Simulation summary

Fe₈MnPd₄Pt₃ (P4mm, #99) (same cell size and shape as MnFe₈Co₃Pd₄) was studied in DFT-HSE06, where its calculated bandgap energy equals 0.00 eV.